Simulation summary

hybrid DFT (HSE06) run on Ge4SeS3 [P-1], F on Se's site, an ordered alloy, with the pure elements as reservoirs (remark: not checked against measurements) finished: formation energy (EF = Eg/2) = -1.57 eV, most stable charge state with the Fermi level at midgap = 1 e, defect formation energy of the +1 charge state for EF at the valence band edge = -2.38 eV, defect formation energy of the -1 charge state for EF at the valence band edge = -0.26 eV
r2SCAN+rVV10 run on Ruddlesden-Popper form of Sr5Hf4O13, stress-free, space group Cmc21 (remark: not checked against measurements) finished: average bond length dav of Sr = 2.658 Å, minimum bond length around Sr = 2.430 Å, effective coordination number of Sr = 7.5, largest strontium shift from the ideal position = 0.19 Å, average bond length dav of Hf = 2.077 Å, minimum bond length around Hf = 2.063 Å
HSE06 on r2SCAN geometries run on non-crystalline In–Ga–Zn oxide with [In]:[Ga]:[Zn] = 3:1:1, O atom (bonded to 3 In at 2.07 to 2.16 Å), quenched sample no. 8, free of defects (remark: such values missed their lab check; a learned potential made the glass) finished: ¹⁷O quadrupolar coupling constant C_Q = 3.85 MHz
DFT (r2SCAN) run on Ru1 Si1 [Pm-3m], hafnium diffusion by exchange with a vacancy, substitutional on the Si site, paired with a Si vacancy, chemical potentials limited by the elemental phases or spontaneous vacancy formation, competing compounds neglected (remark: this method missed its lab check; diffusion in real samples may be far faster) finished: Q with thermal equilibrium vacancies (Ru-rich limit) = 3.98 eV, Q with thermal equilibrium vacancies (Si-rich limit) = 4.25 eV
DFT (r2SCAN) run on HfB2 [P6/mmm], AlB2-type structure, in shear on (10-10) along [-12-10], other stresses relaxed finished: strain energy at 19.9% shear strain = 296.2 meV atom⁻¹, strain energy at 21% shear strain = 321.5 meV atom⁻¹, strain energy at 21.9% shear strain = 341.2 meV atom⁻¹, strain energy at 22.8% shear strain = 358.6 meV atom⁻¹, strain energy at 24.5% shear strain = 389.3 meV atom⁻¹
PW6B95-D3(BJ)//ωB97X-D3(BJ) run on gas-phase reaction MoH2Cp2 + Si(NH2)(OSiH3)3 → MoH(NHSi(OSiH3)3)Cp2 + H2, second reactant: a molecular model of an amino group on oxide; surface modeled: silicon oxynitride (remark: not checked against measurements) finished: molar reaction enthalpy ΔrH at T = 298 K = 12.6 kJ/mol
r2SCAN on r2SCAN+rVV10 geometries run on bare CoSi2(111), ending in a Si-Co-Si trilayer, Si atom (bonded to 4 I, and to Si of the surface) of intact adsorbed SiI4, coverage 0.91 per nm² (remark: at best metastable, as a reacted form is lower) finished: ground-state Bader charge of Si = 0.83 e, Bader charge of Si with the core hole (hole charge included) = 0.11 e, adsorbate's uptake of Bader electrons in response to core ionisation (overstates the charge transfer) = 1.02
r2SCAN on HSE06 geometries run on corundum (Al2O3), iridium in an interstitial position (Ir_i), charge -2, spin 1/2, about C1 symmetry, nucleus: Al with 5 O at 1.80 to 2.20 Å, 2.29 Å from the atom with the most spin (remark: a lower, rearranged state exists; the isotropic part lacks core polarization) finished: ²⁷Al isotropic hyperfine coupling constant = 29.4 MHz, ²⁷Al dipolar hyperfine coupling b (A∥ = a_iso + 2b) = 3.60 MHz